DFT results

When K2Na2SnO4 [C2/m] is calculated with DFT-PBEsol, the V/N is 15.9 Å^3/atom.

We ran DFT-HSE06 on TaZrCrMo3 [R3m] (remark: without LO-TO splitting) and found that its highest Γ-point phonon frequency is 357 cm^-1.

When Mg2Cd2ZnTe5 [R3m] is calculated with r2SCAN+D3(BJ)-ATM, the calculated E_gap is 1.60 eV.

We ran DFT-HSE06 on FrBiBr6 [R-3] (+1.5% biaxial strain in the (11-20) plane) and found that its c-axis lattice parameter is 9.747 Å, its density is 4.578 g/cm3, its avg. NN distance r_NN is 2.824 Å, its shortest bond length from Bi to its first coordination sphere is 2.661 Å and its maximum first-shell bond length around bismuth is 2.668 Å.